LaHf4Mo2 in P4/nmm was studied in r2SCAN, where its theoretical density equals 11.43 g/cm³, its decomposition energy ΔEd (compound minus competing phases) equals 155 meV per atom, its cohesion energy equals 5.72 eV per atom and its density of states at the Fermi level equals 1.58 per eV per atom. Experimentally, SrCO3 (strontianite, Pnma) has a density of 3.78 g/cm³. Within r2SCAN, strontium carbonate in P-62m is found to have a theoretical density of 3.85 g/cm³, a decomposition energy ΔEd (compound minus competing phases) of 390 meV per atom and a cohesion energy of 5.66 eV per atom. BeMnSiO4(OH) in P21/c was studied in r2SCAN, where its theoretical density equals 3.40 g/cm³, its decomposition energy ΔEd (compound minus competing phases) equals 25 meV per atom and its cohesion energy equals 5.55 eV per atom. ScW2Ge in I41/amd was studied in r2SCAN, where its theoretical density equals 11.64 g/cm³, its decomposition energy ΔEd (compound minus competing phases) equals 205 meV per atom, its cohesion energy equals 6.20 eV per atom and its density of states at the Fermi level equals 0.54 per eV per atom. Y3Ni6N in Pm was studied in r2SCAN, where its theoretical density equals 7.13 g/cm³, its decomposition energy ΔEd (compound minus competing phases) equals 79 meV per atom, its cohesion energy equals 5.10 eV per atom and its density of states at the Fermi level equals 0.62 per eV per atom. SmAgUO5 in R-3m was studied in r2SCAN, where its theoretical density equals 9.24 g/cm³ and its decomposition energy ΔEd (compound minus competing phases) equals 97 meV per atom. Within r2SCAN, Ba3CS in C2/m is found to have a theoretical density of 3.74 g/cm³, a decomposition energy ΔEd (compound minus competing phases) of 18 meV per atom, a cohesion energy of 4.33 eV per atom and a density of states at the Fermi level of 0.32 per eV per atom. Within r2SCAN, Fe3Bi in P63/mmc is found to have a theoretical density of 9.83 g/cm³, a decomposition energy ΔEd (compound minus competing phases) of 267 meV per atom, a cohesion energy of 3.80 eV per atom and a density of states at the Fermi level of 0.38 per eV per atom. Within r²SCAN+rVV10, MgTeO3 in Pbca is found to have a theoretical density of 4.66 g/cm³, a decomposition energy ΔEd (compound minus competing phases) of 23 meV per atom and a cohesion energy of 4.51 eV per atom. Within r²SCAN+rVV10, BiAlSe2F4 in P1 is found to have a theoretical density of 5.37 g/cm³, a decomposition energy ΔEd (compound minus competing phases) of 69 meV per atom and a cohesion energy of 4.33 eV per atom. Within r2SCAN, Nb7Ge3 in I4/mcm is found to have a theoretical density of 8.37 g/cm³, a decomposition energy ΔEd (compound minus competing phases) of 113 meV per atom, a cohesion energy of 6.01 eV per atom and a density of states at the Fermi level of 0.58 per eV per atom. Within r²SCAN+rVV10, LiO2 in Pbca is found to have a theoretical density of 2.32 g/cm³, a decomposition energy ΔEd (compound minus competing phases) of 72 meV per atom, a cohesion energy of 3.41 eV per atom and a density of states at the Fermi level of 0.11 per eV per atom. Ag2IrGa in Amm2 was studied in r2SCAN, where its theoretical density equals 12.32 g/cm³, its decomposition energy ΔEd (compound minus competing phases) equals 60 meV per atom, its cohesion energy equals 4.09 eV per atom and its density of states at the Fermi level equals 0.26 per eV per atom. TiAu8 in I4/mmm was studied in r2SCAN, where its theoretical density equals 17.20 g/cm³, its cohesion energy equals 3.67 eV per atom and its density of states at the Fermi level equals 0.509 per eV per atom. ScMnInBi3 in R3m was studied in r²SCAN+rVV10, where its theoretical density equals 7.86 g/cm³, its decomposition energy ΔEd (compound minus competing phases) equals 165 meV per atom, its cohesion energy equals 3.15 eV per atom and its density of states at the Fermi level equals 0.41 per eV per atom. Within r²SCAN+rVV10, In2Hf2(Se2)(P2Se6)Se4 in P-1 is found to have a theoretical density of 5.70 g/cm³, a decomposition energy ΔEd (compound minus competing phases) of 50 meV per atom and a cohesion energy of 3.94 eV per atom. Within r²SCAN+rVV10, FeAlSb in P3m1 is found to have a theoretical density of 5.52 g/cm³, a decomposition energy ΔEd (compound minus competing phases) of 57 meV per atom, a cohesion energy of 3.96 eV per atom and a density of states at the Fermi level of 0.25 per eV per atom. Within r2SCAN, Mg3Fe9O15N in R3m is found to have a theoretical density of 4.65 g/cm³, a decomposition energy ΔEd (compound minus competing phases) of 59 meV per atom and a cohesion energy of 5.19 eV per atom. Within r2SCAN, Nb3Mn5Al2 in I4/m is found to have a theoretical density of 6.66 g/cm³, a decomposition energy ΔEd (compound minus competing phases) of 50 meV per atom, a cohesion energy of 4.42 eV per atom and a density of states at the Fermi level of 0.70 per eV per atom. NaGaCr2O4 in P21/m was studied in r²SCAN+U, where its theoretical density equals 4.60 g/cm³ and its decomposition energy ΔEd (compound minus competing phases) equals 190 meV per atom. Measurements on NiFe2O4 (Fd-3m) find a density of 5.39 g/cm³ (ceramic, X-ray density, X-ray diffraction). Within r²SCAN+U, diiron nickel tetraoxide in I212121 is found to have a theoretical density of 5.29 g/cm³ and a decomposition energy ΔEd (compound minus competing phases) of 22 meV per atom. BiGeTe3 in P-31c was studied in r²SCAN+rVV10, where its theoretical density equals 6.51 g/cm³, its decomposition energy ΔEd (compound minus competing phases) equals -30 meV per atom and its cohesion energy equals 3.02 eV per atom. Within r²SCAN+rVV10, TiP3N6 in P21 is found to have a theoretical density of 3.59 g/cm³, a decomposition energy ΔEd (compound minus competing phases) of 120 meV per atom and a cohesion energy of 5.12 eV per atom. Within r2SCAN, Ta6NbBi in Pm-3 is found to have a theoretical density of 15.28 g/cm³, a cohesion energy of 6.98 eV per atom and a density of states at the Fermi level of 0.496 per eV per atom. Within r²SCAN+rVV10, Zn2SnO3(CO3) in P-1 is found to have a theoretical density of 5.08 g/cm³, a decomposition energy ΔEd (compound minus competing phases) of 118 meV per atom and a cohesion energy of 4.78 eV per atom. Within r²SCAN+rVV10, BaC2O4·H2O in C2/m is found to have a theoretical density of 3.54 g/cm³, a decomposition energy ΔEd (compound minus competing phases) of 40 meV per atom and a cohesion energy of 5.39 eV per atom. CaAuGaO4 in C2/c was studied in r2SCAN, where its theoretical density equals 7.07 g/cm³, its decomposition energy ΔEd (compound minus competing phases) equals 74 meV per atom and its cohesion energy equals 4.59 eV per atom. Within r2SCAN, GaB in Fmmm is found to have a theoretical density of 5.64 g/cm³, a decomposition energy ΔEd (compound minus competing phases) of 337 meV per atom, a cohesion energy of 4.18 eV per atom and a density of states at the Fermi level of 0.20 per eV per atom. Within r2SCAN, YInTiO5 in C2/m is found to have a theoretical density of 5.60 g/cm³, a decomposition energy ΔEd (compound minus competing phases) of 21 meV per atom and a cohesion energy of 6.25 eV per atom. AlO(NO3) in P61 was studied in r2SCAN, where its theoretical density equals 1.97 g/cm³, its decomposition energy ΔEd (compound minus competing phases) equals 43 meV per atom and its cohesion energy equals 4.72 eV per atom. Within r2SCAN, CuMnTeS in P3m1 is found to have a theoretical density of 5.00 g/cm³, a decomposition energy ΔEd (compound minus competing phases) of 82 meV per atom, a cohesion energy of 3.61 eV per atom and a density of states at the Fermi level of 0.43 per eV per atom. MgNiBO4 in Pnma was studied in r²SCAN+U, where its theoretical density equals 4.21 g/cm³ and its decomposition energy ΔEd (compound minus competing phases) equals -9 meV per atom.